First-principles data

crystal & symmetry & functional & remark & mixing enthalpy with respect to R3m Cd3Zn2SeTe4 and R3m Cd3Zn2SeS4 [meV atom⁻¹] \\
\hline
ordered Cd0.6Zn0.4Se0.2Te0.1S0.7 & Pm, no. 6 & r2SCAN & doubtful: it includes the strain energy of another functional's geometry & 28.55 \\
ordered Cd0.6Zn0.4Se0.2Te0.4S0.4 & Pm, no. 6 & r2SCAN & doubtful: it includes the strain energy of another functional's geometry & 30.55 \\